Ca4HgPb2 (space group #166) / DFT (PBEsol) (remark: without LO-TO splitting) / highest phonon wavenumber at q = 0 (without LO–TO splitting): 170 cm-1
Cd2BiSbO6 (space group #148) / HSE06 hybrid DFT / calculated minimum direct band gap: 3.883 eV / median energy of optical transitions: 8.182 eV
C6H2F4O2 (space group #14), at 0.5 GPa / rVV10 / CBM effective mass: 0.61 mₑ
Na2ZnSnSe4 (space group #121), I-42m order with 100% unlike pairs / r²SCAN+rVV10 / calculated E_g: 2.00 eV
zinc-blende BeS (space group F-43m) / r2SCAN meta-GGA / reciprocal of the direction-averaged inverse hole effective mass: 0.468 mₑ
Hg2Mg3Te5 (space group R3m) / DFT (PBEsol) / calculated minimum direct band gap: 0.410 eV
In2PbZrO6 (space group #146), on the lattice of Sc2PbZrO6 / r²SCAN0 / calculated minimum direct band gap: 5.213 eV / median energy of optical transitions: 9.585 eV
Cd7STe6 (space group #160), -0.5% biaxial strain in the (0001) plane / PET-OMAD-S (machine-learned potential) / E(ε) − E(0): 0.391 meV/atom / average in-plane stress (tensile positive): -0.370 GPa